DFT results

Q: What does DD-PBE0 on HSE06 geometries give for La on Al's site in α-Al2O3 [R-3c] (charge +2, spin 1, about C1 symmetry)?
A: The total spin population on the Al atoms is -0.04 electrons, the total spin population on the La atoms is 0.04 electrons and the total spin population on the O atoms is 1.99 electrons.

Q: What does PBEsol on HSE06 geometries give for the point defect Al_Si in Si₂N₂O [Cmc2₁] (q = 0, S = 1/2, approximately C1 symmetry)?
A: The total spin population on the Al atoms is 0.00 electrons, the total spin population on the N atoms is 0.87 electrons, the total spin population on the O atoms is 0.13 electrons and the total spin population on the Si atoms is 0.00 electrons.